DFT results

crystal & case & theory & remark & result \\
\hline
interface model of orthorhombic HfO2(100) on a-SiO2 & O atom (bonded to 1 Si at 1.61 Å and 1 Hf at 2.14 Å with an angle of 125°; 0.7 Å into the amorphous SiO2 from the interface) in a stack & HSE06 ΔSCF & atoms' shifts narrowly missed their lab check; one small model of the interface; includes this model's interface dipole & shift in oxygen 1s binding energy from the average for atoms inside the orthorhombic-phase HfO2 -0.36 eV \\
a-Ga-Zn-O (cation ratio Ga:Zn = 1:1) & O atom (of a hydroxyl; neighbours Zn at 1.95 Å (which has 4 O), Zn at 1.95 Å (4 O), Zn at 2.35 Å (4 O); H at 0.970 Å; 0.97 Å from the defect) at interstitial H (charge +1; as a hydroxyl; nearest metals Zn at 2.3 Å, Zn at 2.4 Å, Zn at 2.5 Å, Zn at 2.8 Å and Zn at 3.2 Å) & LAK ΔSCF on r²SCAN geometries & a learned potential made the glass; without the cell's charged background, about 0.2 eV higher per unit of positive charge & O 1s core-level shift (CLS) from the mean O binding energy in the pristine film 1.83 eV \\
bare a-InGaZnO4 & O atom (bonded to C, and to Zn of the surface) of intact adsorbed HCOOH, adsorption density 0.86 nm⁻² & PBEsol ΔSCF on r²SCAN+rVV10 geometries & not checked against measurements; one small patch, and a learned potential made the glass; at best metastable, as a reacted form is lower; less sure, as electrons probably drifted into a level that the hole pulls down & ΔBE(O 1s) vs. O bonded to C in HCOOH(g) -0.07 eV \\
bare RuAl(110) surface & O atom (bonded to N, and to Ru of the surface) of intact adsorbed Co(CO)3(NO), adsorption density 1.00 nm⁻² & RPBE ΔSCF on r²SCAN+rVV10 geometries & not checked against measurements; at best metastable, as a reacted form is lower & ΔEB(O 1s) relative to N-bonded O in Co(CO)3(NO) gas with the surface's pre-adsorption work function added -4.63 eV \\
clean α-Al2O3(0001) & O atom (bonded to H and C) of intact adsorbed HCOOH, adsorption density 0.73 nm⁻² & r²SCAN ΔSCF on r²SCAN+rVV10 geometries & not checked against measurements; at best metastable, as a reacted form is lower; less sure, as electrons probably drifted into a level that the hole pulls down & O 1s binding energy shift relative to O bonded to H and C in gas-phase HCOOH 0.61 eV; final-state (screening) part of the O 1s shift (relative to O bonded to H and C in gaseous HCOOH) -1.15 eV \\
non-crystalline SiO2 carrying 4.1 Si-CH3 terminations per nm² of surface & O atom (in C5H8O2; bonded to H and C) of reacted acetylacetone (enol) (turned into C6H11O2 (with CH3 from the slab, on Si)), adsorption density 0.69 nm⁻² & PBEsol ΔSCF on r²SCAN+rVV10 geometries & not checked against measurements; one small patch, and a learned potential made the glass; other products may be lower & core-level O 1s binding-energy shift (relative to O bonded to H and C in gaseous Hacac) -1.16 eV \\
a-InGaZnO (In:Ga:Zn = 2:2:1) & O atom (neighbours Ga at 1.86 Å (which has 4 O), Zn at 1.95 Å (4 O), Zn at 1.97 Å (4 O)), no defects, quench #5 & HSE06 ΔSCF on r²SCAN geometries & not checked against measurements; a learned potential made the glass & O 1s core-level shift (CLS) from the mean O binding energy in the pristine film -0.16 eV \\
bilayer of a-HfO2 on top of a-In3GaZn2O8 & O atom (bonded to 3 Hf at 2.00 to 2.21 Å; 0.3 Å from the defect's centre; 4.3 Å into the amorphous HfO2 from the interface) at an O vacancy (charge +2; 4.4 Å into the amorphous HfO2 from the interface) in a stack & HSE06 ΔSCF & atoms' shifts narrowly missed their lab check; one small model of the interface; includes a wider rearrangement of the stack; atoms move off their sites; the defect has rebonded away from its first site; includes this model's interface dipole & O 1s core-electron binding energy shift (ΔCEBE), zeroed at the interior average of the amorphous In3GaZn2O8 film without the defect 0.37 eV \\
ZnO & fluorine–magnesium complex (F_O–Mg_Zn), charge +1, atom: O with 1 Mg at 1.94 Å and 3 Zn at 1.97 to 1.98 Å, 1.9 Å from the defect & PBEsol ΔSCF on r²SCAN geometries & such values missed their lab check & O 1s core-level binding energy shift from the defect-free crystal 0.32 eV \\
Ir(111) with a quarter monolayer of O adsorbed at fcc hollows in a (2×2) pattern & O atom (bonded to Mo) of intact adsorbed MoO2Cl2, adsorption density 0.98 nm⁻² & RPBE ΔSCF on r²SCAN+rVV10 geometries & not checked against measurements; a bond of the surface opens & ΔEB(O 1s) relative to Mo-bonded O in MoO2Cl2 gas with the surface's pre-adsorption work function added -3.05 eV \\
amorphous HfO2 capacitor with TiN(001) electrodes and 5.2 excess O atoms per nm² & O atom (bonded to 2 Hf at 1.96 to 1.97 Å with an angle of 132°; 0.8 Å from the defect's centre; 2.8 Å into the amorphous HfO2 from the electrode's outer plane) at an O vacancy (2.1 Å into the amorphous HfO2 from the electrode's outer plane) in a stack & r²SCAN ΔSCF & atoms' shifts narrowly missed their lab check; one small model of the interface; the stack has a lower, rebuilt form; includes a wider rearrangement of the stack; atoms move off their sites; the shift's zero is unsure by a few tenths of an eV & O 1s binding energy minus its average over sites 3 to 5.5 Å from the metal in amorphous HfO2 without the defect -0.30 eV \\
Ge & phosphorus–oxygen complex (P_Ge–O_i), at the measured lattice, charge +1, atom: O with 1 P at 1.57 Å and 1 Ge at 1.84 Å, part of the defect & r²SCAN ΔSCF & such values missed their lab check; one k-point can split like atoms by about 0.3 eV & O 1s BE shift referenced to the O_i defect with charge 0 1.67 eV; initial-state term of ΔEB(O 1s) (reference: interstitial O, defect charge 0) 1.36 eV; O 1s XPS shift due to final-state effects (referenced to interstitial oxygen in the 0 charge state) 0.31 eV \\